* MoSe4 (space group P-1): r2SCAN+rVV10 magnetic moment 0.00 μB per atom
* PdHf2O6 (space group Pca21): r2SCAN heat of formation -2.64 eV atom⁻¹